First-principles data

r²SCAN gives a (100)-oriented surface of tetragonal Cu5 Pt4 (space group I4/mmm) (7.9-Å-thick slab) a nearest-neighbor distance averaged over all atoms of 2.532 angstrom, a film thickness (nucleus to nucleus) of 6.528 angstrom and a shortest interatomic distance of 2.471 angstrom.
r²SCAN predicts that the (100) surface of Sc5SiSe4 (space group I4/m) (8.6 Å film) has a nearest-neighbor distance averaged over all atoms of 2.610 angstrom, a film thickness (nucleus to nucleus) of 8.025 angstrom and a shortest interatomic distance of 2.534 angstrom.
HSE predicts that the (001) surface of SrCrO4 (space group I41/a) (12.3 Å film) has a nearest-neighbor distance averaged over all atoms of 1.783 angstrom, a film thickness (nucleus to nucleus) of 11.12 angstrom and a shortest interatomic distance of 1.613 angstrom.
r2SCAN+D3(BJ) predicts that a nanosheet of monoclinic Pt1 S2 Se2 Ta1 (space group Cm) (number of layers: 2) has a nearest-neighbor distance averaged over all atoms of 2.440 angstrom, a thickness excluding van der Waals radii of 9.165 angstrom and an average spacing between neighboring layers of 5.959 angstrom.